monoclinic C5H8IN3 (P21/c) by r2SCAN+rVV10 => nearest neighbours (H–N) 1.02 Å, nearest neighbours (C–H) 1.08 Å, nearest neighbours (C–N) 1.33 Å, nearest neighbours (H–I) 2.66 Å
tetragonal CaScAl2 (P4/mmm) by DFT-r2SCAN => quadrupole coupling size (Sc) 10.6 MHz, highest NQR line (Sc) 2.26 MHz, field gradient Vzz (Al) -0.04 ×10²¹ V/m², field gradient's asymmetry (Al) 0.00, quadrupole coupling size (Al) 0.143 MHz, highest NQR line (Al) 0.043 MHz